Compound	Symmetry	Case	Method	Remark	Calculated band gap [eV]
Al$_{3}$NiCo	#156	-	HSE06 hybrid DFT	-	0.00
AuNiTi$_{2}$(110) surface	#99	thickness t = 11.1 Å	HISS	-	0.00
C14 Laves phase Cr$_{2}$Ti(10$\bar{1}$0) surface	-	thickness t = 8.4 Å	HSE06 hybrid DFT	-	0.00
ordered MoReS$_{2.5}$Te$_{0.5}$Se	#6	-	HSE06+D3(BJ)	-	0.00
MnGeCl4	C2/m	-	DFT-LDA	-	1.56
K2SnF6	P-3m1	-	GW (G₀W₀@PBE)	-	9.40
VCo$_{2}$Ge$_{2}$	#139	-	HISS	-	0.00
NiPdCo$_{6}$	#156	-	HSE06 hybrid DFT	-	0.00
Ge$_{3}$As$_{2}$P	#12	two-dimensional (2D) nanosheet, 2L	HSE06+D3(BJ)	-	1.59
Na2Li2PbSb2	-	(10-11) film, about 8 Å thick (on the ordered crystal's own axes)	HSE06 hybrid DFT	-	0.72
ZnPd$_{6}$La$_{2}$(10$\bar{1}$0) surface	#164	thickness t = 9.9 Å	GGA-PBEsol	-	0.00
FrZnI3	Cmc21	-	mBEEF	-	3.78
Bi$_{2}$AuRb$_{2}$Cs$_{3}$	#166	-	HSE06 hybrid DFT	-	0.93
CuBaSO	#47	-	GGA-PBEsol	-	0.00
K$_{2}$CsHSe$_{2}$O$_{8}$	#8	-	GGA-PBEsol	doubtful: the cells may differ in a second way, such as a distortion that only some of them made, so their differences needn't come from the stated change	3.76
ZnCu$_{4}$La$_{5}$(101) surface	#123	thickness t = 14.1 Å	HSE06 hybrid DFT	-	0.00